| crystal | space group | system | functional | remark | result |
|---|---|---|---|---|---|
| Hf9Ni11 | I4/m | r2SCAN structure | r2SCAN + spin-orbit coupling + Boltzmann transport with a constant mean free path | the same calculation in r2SCAN missed its lab check | low-field ordinary Hall constant at 295 K for a field applied along the a direction (positive if hole-like) 2.66 ×10⁻¹⁰ m³/C; initial slope dρ_H/dB of the ordinary Hall resistivity at 295 K for B ∥ c (negative if electron-like) 8.03 ×10⁻¹⁰ m³/C; low-field ordinary Hall constant at 295 K, averaged over field directions (positive if hole-like) 4.45 ×10⁻¹⁰ m³/C |
| 4H-silicon carbide | #186 | N substituting for C neighboring an interstitial H atom, 4H polytype, charge +1, spin 1/2, on the quasi-cubic site of C, about Cs symmetry, nucleus: Si with 4 C at 1.88 to 1.91 Å and 1 H at 2.00 Å, 2.0 Å from the atom with the most spin | HSE06 | this charge is never the stable one | N↑ − N↓ in the atom's Voronoi cell 0.012 electrons; s-orbital spin population in the atom's PAW sphere 0.005 electrons; PAW-sphere p spin population of the atom -0.004 electrons; d-projected spin magnetization within the atom's PAW sphere 0.010 electrons |
| reaction Al(CH₃)₂ClF* + TiF₃* → Ti(CH₃)F₃* + Al(CH₃)ClF* on the Al-terminated Al₃Ti(110) surface | - | - | harmonic transition-state theory on r2SCAN+rVV10//rev-vdW-DF2 | the same calculation in rev-vdW-DF2 missed its lab check on barriers | common logarithm of the rate constant of the back reaction in s⁻¹ per site, at 300 °C and unit coverages -3.8 |
| free-standing wurtzite (P6_3mc) AlN(10-10) slab with 3 cation layers | - | bare surfaces | r2SCAN+rVV10 | not checked against measurements; it may have no barrier to the lower form; only metastable | polar displacement in the middle of the film as a fraction of the bulk value, along the bulk displacement direction 107 %; magnitude of the in-plane cation off-centering relative to the anions at the slab center 0.631 Å; magnitude of the out-of-plane cation off-centering relative to the anions at the slab center 0.000 Å |